Formula & Symmetry & Functional & Wavelength of the dip in R(λ) [nm] & Reflectance at the dip [%] \\
\hline
intermetallic Ca2Ru2Zn & Immm & r2SCAN meta-GGA & 670 & 49 \\
intermetallic YZr2Ga9 & P4/mmm & r2SCAN meta-GGA & 630 & 59 \\
CaCu6As4 & I4/mmm & r2SCAN meta-GGA & 500 & 34 \\
calcium yttrium telluride (CaY3Te4) & Cmmm & r2SCAN+rVV10 & 530 & 8 \\